- chalcopyrite MgSnP2, (001)-oriented surface: r2SCAN+rVV10 surface energy σ 0.98 J m-2
- CuGaSi2O6 [#15], (100)-oriented surface: DFT-r2SCAN surface energy σ 0.89 J m-2
- TcGa31Sn8Sb16Te7I [Cm], (100) surface: r2SCAN+rVV10 (remark: may be polar) surface energy σ 0.64 J m-2
- Pd5S2 [#15], (31-1)-oriented surface: RPBE surface energy σ 0.32 J m-2
- Sc5HfN5 [#12], (20-1)-oriented surface: r2SCAN+rVV10 surface energy σ 1.70 J m-2
- HfGa2 [#141], (116)-oriented surface: DFT-r2SCAN surface energy σ 1.34 J m-2
- Mg3Zn16AlO(OH)20F19 [#1], (010)-oriented surface: DFT-r2SCAN surface energy σ 0.75 J m-2
- Cs2PdGeO4 [#84], (201)-oriented surface: DFT-r2SCAN (remark: may be polar) surface energy σ 0.40 J m-2